Simulation summary

single Ge_Ti substitutional defect in the first atomic layer of C54-TiSi2(131) with mixed Si/Ti termination, cell edges a₀ < b₀ < c₀ by r2SCAN+rVV10 on rescaled rev-vdW-DF2 geometries (remark: the same calculation in rev-vdW-DF2 missed its lab check on pure metals) → energy to replace one titanium atom with germanium using the elemental solids as reservoirs 1.42 eV, segregation energy relative to the equivalent site 4.6 Å below the surface (negative if this site is favored) -2.94 eV
tetragonal MoSi2(110) surface (Mo/Si-terminated) containing one Br-on-Mo point defect 2.3 Å deep, Br moves off-site on relaxation by rev-vdW-DF2 (remark: this method missed its lab check on pure metals; a host atom moved far off its site; metastable, as a structure with a displaced host atom lies over 1 eV lower) → ΔE for host + HBr(g) → host with Br replacing one Mo + ½ H2(g) + Mo(s) 4.99 eV, segregation energy relative to the equivalent site 4.6 Å below the surface (negative if this site is favored) -1.98 eV
one molybdenum atom incorporated on the nickel sublattice of NiAl at 4.3 Å below the aluminum-terminated (100) face by BEEF-vdW on rescaled rev-vdW-DF2 geometries (remark: the same calculation in rev-vdW-DF2 missed its lab check on pure metals; the clean slab may be magnetic) → Mo-on-Ni substitutional formation energy E_form with chemical potentials from the elemental solids (Ni ferromagnetic) 1.83 eV
substitutional Sb at the Si site 5.0 Å below the Si/Ti-terminated TiSi(210) surface, lattice parameters b < c < a by BEEF-vdW on rescaled rev-vdW-DF2 geometries (remark: the same calculation in rev-vdW-DF2 missed its lab check on pure metals) → substitution energy of Sb for Si (Sb referenced to gas-phase SbH3 minus 3/2 H2, Si to solid Si) 0.67 eV